At the MACE-MPA-0+D3(BJ) (machine-learned potential) level, monoclinic ScSb$_{3}$SeTe$_{5}$ (Cm) (remark: doubtful: it relaxed to a cell whose proportions differ from the given one's by over 8%) shows an average volume per atom of 28 Å3/atom.